Computed values

Within r2SCAN, Ca₅TeS₄ in R3̄m is found to have an electronic permittivity by r2SCAN of 4.97.

Within r2SCAN, K₄Li₂Ba₃Mg₃H₁₈ in P3̄m1 is found to have an electronic permittivity by r2SCAN of 3.49.